Computed values

Compound & Symmetry & Case & Method & Theoretical E_gap [eV] \\
\hline
Na3ClI2 & P-3m1, No. 164 & under biaxial strain of +3% in the (0001) plane, other dimensions fixed & PBE+D3 & 3.41 \\